Simulation summary

## decomposition SiHCH3* → SiCH3* + H* over Ni-terminated δ-Ni2Si(100), indexed with b < a < c
r²SCAN+rVV10//rev-vdW-DF2 results
remark: not checked against measurements
reaction energy relative to isolated adsorbed species, without coadsorbate interactions: 0.06 eV

## bare amorphous InGaZnO4, surface O atom (bonded to Ga, Zn and In; 2.0 Å below the surface's top heavy atom)
r²SCAN ΔSCF on r²SCAN+rVV10 geometries results
remark: its lab check passed, but had no case like this; one small patch, and a learned potential made the glass
O 1s ionization potential (IP, relative to vacuum, aligned to one experimental line): 536.06 eV
oxygen 1s core-electron binding energy shift (ΔCEBE) from the same level in the substrate: 0.02 eV
initial-state O 1s chemical shift referenced to the substrate signal: -0.07 eV
final-state (screening) contribution to the O 1s binding energy shift from the substrate line: 0.09 eV

## dissociative electron attachment to gas-phase ZrCl₂Br₂ yielding ZrCl₂Br⁻ + Br
CCSD(T)//ωB97X-D3(BJ) results
remark: not checked against measurements; a ground state's spin is unsure
thermochemical threshold E_th(0 K): 2.76 eV

## methylated amorphous SiO₂ as a model for SiOCH, with 2.8 Si–CH₃ nm⁻² and 1.4 OH nm⁻², reaction Hthd → thd* + H* (by O-H scission, opening one of the surface's Si-O bonds; Hthd = 2,2,6,6-tetramethyl-3,5-heptanedione (enol)), 1.45 nm² cell
optB88-vdW//r²SCAN+rVV10 results
remark: not checked against measurements; one patch of a glass that a learned potential made; the slab may have a lower form
reaction energy from the separated reactants to the adsorbed products: -0.19 eV

## CH₃CCH on the Al/Rh-terminated (110) surface of RhAl
RPBE//rev-vdW-DF2 results
remark: the same calculation in rev-vdW-DF2 missed its lab check on binding energies
harmonic-oscillator adsorption free energy at 10 Pa, 200 °C: -0.14 eV
harmonic-oscillator adsorption free energy at 10 Pa, 300 °C: 0.13 eV
harmonic-oscillator adsorption free energy at 10 Pa, 400 °C: 0.39 eV

## anion dissociation (WSCl₂⁻ → WCl₂ + S⁻, gas phase)
ωB97M-V//ωB97X-D3(BJ) results
remark: not checked against measurements; a ground state's spin is unsure
dissociation energy at 0 K: 5.43 eV

## rearranged fluorinated m-HfO₂(-111) with surface F, after 0.8 O/nm² are each replaced by 2 F, reaction O(surface) + F2(g) → 2 F(surface) + 1/2 O2(g), 1.31 nm² cell
rev-vdW-DF2//r²SCAN+rVV10 results
remark: not checked against measurements; a rebuilt layer, which a real surface needn't reach
mean reaction energy between zero coverage and this coverage: -4.11 eV

## Σ39 (752)[-111] symmetric tilt grain boundary in bcc Nb
r²SCAN + Landauer transport results
remark: this method missed its lab check
area-normalized resistance: 0.582 fΩ m²
mean reflection coefficient for electrons: 52.2 %
conductance per area from the Landauer formula: 0.8969 ×10¹⁵ S/m²

## free-standing 1T-HfS₂ monolayer with Br at the S site
r²SCAN+rVV10 results
remark: a shallow level, mostly set by the cell's size; depends on the cell's size; such values missed their lab check
ε(+1/0) − E_v: 1.39 eV
E_c − ε(+1/0): 0.24 eV
vacuum-aligned ε(+1/0): -5.32 eV

## model Cu native oxide (Cu₂O(100), [μ-OH] = 5.6 nm⁻²) vs. a-SiO₂ ([OH] = 4.1 nm⁻²), initial uptake of bis(cyclopentadienyl)dihydridomolybdenum with no inhibitor, precursor at 10 Pa
transition-state theory on optB88-vdW//r²SCAN+rVV10 (no better than guessing on published processes) results
remark: r2SCAN+rVV10 missed its lab check on sticking probabilities; first steps on ideal surfaces, not a film's selectivity; one patch of a glass that a learned potential made; the slab has a lower form; this approach missed its lab check on selectivity; uptake on SiO2 may be too high; uptake on oxidised Cu may be too low
log10 of the uptake rate on oxidised Cu over that on SiO₂ at 350 °C: -8.0

## elementary step CH₃C(CH)OH* + * → CH₃C(C)OH* + H* on Ru(0001)
r²SCAN+rVV10//rev-vdW-DF2 results
remark: not checked against measurements
reaction energy relative to isolated adsorbed species, without coadsorbate interactions: -0.44 eV

## Cl at the Σ13 (431)[-111] STGB in fcc Cu, one solute atom per 0.98 nm²
GGA-PBEsol results
remark: the same calculation in r2SCAN missed its lab check
impurity segregation energy from substitutional solution in bulk copper, energetically most favourable site (negative if bound): -1.12 eV